First-principles data

W2CrMoN4 (P-3m1) (1/1 SL) was studied in GGA-PBEsol (remark: doubtful), where its computed band gap equals 0.00 eV.
TaCo3 (I4/mmm) was studied in GGA-PBEsol, where its electronic DOS in a window of about ±0.4 eV centered on the Fermi energy equals 1.163 states/eV per atom, its DOS spin polarization near EF equals -30.72 % and its maximum atom-resolved spin moment equals 0.877 μ_B.
Within SevenNet-l3i5+D3(BJ) (machine-learned potential), Hf2SnSiO8 (Pc) (2 + 2 superlattice) is found to have a formation energy per atom of -2.81 eV atom⁻¹.
Within MACE-MPA-0+D3(BJ) (machine-learned potential), an ultrathin sheet of ordered GaSe0.5S0.5 (bilayer, 180° twist, S on top of Ga) is found to have a bilayer binding energy of 0.298 J/m^2.
Within GGA-PBEsol, SrGaSi (Pmna) (2/2 SL) is found to have a formation energy per atom of -0.44 eV atom⁻¹.
Within rev-vdW-DF2, an ultrathin sheet of MoSeTe (bilayer, parallel stacking, Te above a hollow site) is found to have a lattice constant a of 3.421 Å, an average nearest-neighbor distance of 2.607 Å, a thickness between the outermost atoms of 10.27 Å and a spacing d between monolayer centers in the bilayer of 6.784 Å.
Within optB88-vdW, an ultrathin sheet of GaS (2L, parallel, top-layer S over bottom-layer Ga) is found to have an ionization energy of 5.97 eV.
Within GGA-PBEsol, LiMg (P-3m1) (2 + 2 superlattice) is found to have a computed band gap of 0.00 eV.
AgIr (P4/mmm) (1/1 SL) was studied in TPSS, where its orientationally averaged unscreened plasma frequency equals 7.122 eV, its ab-plane unscreened plasma frequency equals 8.119 eV, its c-axis Drude plasma frequency equals 4.506 eV, its ⟨ρλ⟩ (orientational average) equals 5.072 10⁻¹⁶ Ω m², its bulk resistivity × MFP, basal plane equals 4.014 10⁻¹⁶ Ω m² and its ρ0λ along c equals 10.74 10⁻¹⁶ Ω m².
Within GGA-PBEsol, ScGaInN3 (Pm) (1/1 SL) is found to have a mass density of 5.500 g cm⁻³, an average nearest-neighbor distance of 2.020 Å, a lattice constant a of 5.895 Å, a unit-cell parameter b of 3.378 Å, a length of lattice vector c of 8.233 Å and a β angle of the conventional unit cell of 90.04 degrees.
Sc2InN3 (P3m1) was studied in GGA-PBE, where its directional harmonic mean hole mass ⟨1/mh*⟩⁻¹ equals 0.659 m₀.
Within GGA-PBE, an ultrathin sheet of PtSeTe (bilayer, one layer rotated by 180°, Te directly above Te) (remark: doubtful) is found to have an ionization energy of 5.06 eV.